We ran HSE06 ΔSCF on r²SCAN geometries on a pair made of chlorine incorporated on the carbon sublattice and gallium incorporated on the silicon sublattice (Cl$_{C}$–Ga$_{Si}$) in 4H-SiC (4H polytype, charge 0, on the Si site with 4 C at 1.89 to 1.90 Å and the C site with 4 Si at 1.88 to 1.90 Å, atom: Cl with 3 Si at 2.21 to 2.58 Å and 1 Ga at 2.35 Å, part of the defect) (remark: such values missed their lab check, which had only other elements) and found that its Cl 2p core-level shift with respect to Cl_C in the +3 charge state is -1.79 eV.